{"formula": "Ta₄SiC₂(130) slab", "sg": "#63", "case": "Si-terminated, with Ta beneath", "xc": "r2SCAN meta-GGA", "workfunction [eV]": 4.1}